Simulation summary

InSiS₃ (P-31m, No. 162), +1% biaxial strain in the (0001) plane, other dimensions held / r2SCAN+D4 / strain energy 2.250 meV/atom / mean in-plane normal stress in the tension-positive convention 1.605 GPa
Ti2HgI2Br2 (C2/m) / r2SCAN / average distance between Br and its 3 nearest neighbours 2.738 Å / average distance between I and its 3 nearest neighbours 2.779 Å